At the HSE06 on r2SCAN+rVV10 geometries level, Hf0.5Zr0.5O2 (Pca2₁) ((101) film at +2% biaxial strain, one quasi-random Hf16Zr16O64 cell, uniform polarization reversal with oxygen crossing the cation planes, through Pbcm) shows a calculated electronic band gap (at the transition state) of 5.5 eV.